compound, space group, method, remark, largest principal value of the undoped σ/τ tensor at 300 K [×10¹⁸ per Ω m s], largest principal value of the undoped σ/τ tensor at 600 K [×10¹⁸ per Ω m s], largest principal value of the undoped σ/τ tensor at 900 K [×10¹⁸ per Ω m s], "σ/τ (no doping, second principal direction, T = 300 K) [×10¹⁸ per Ω m s]", "σ/τ (no doping, second principal direction, T = 600 K) [×10¹⁸ per Ω m s]", "σ/τ (no doping, second principal direction, T = 900 K) [×10¹⁸ per Ω m s]"
Pt3Si, C2/m, r²SCAN with spin–orbit coupling, "The undoped crystal's own electrons and holes change the coefficient by 10 μV/K or more up to 10²¹ per cm³ at 300 K, up to 10²¹ at 600 K and up to 10²¹ at 900 K, and the second set's often at heavier doping and lower temperature too. Those values hang on the overlap, and on giving electrons and holes the same relaxation time", 90, 99, 110, 62, 71, 84